First-principles data

| crystal | functional | 298 K reaction enthalpy [kJ/mol] |
|---|---|---|
| gas-phase abstraction reaction of F atoms with Ga(CH₃)₃ to give Ga(CH₂)(CH₃)₂ and HF | PW6B95-D3(BJ)//ωB97X-D3(BJ) | -144.8 |